DFT results

r2SCAN run on Y-Cu-Ga compound Y4CuGa12 (space group Im-3m) finished: net magnetic moment = 0.00 μB/atom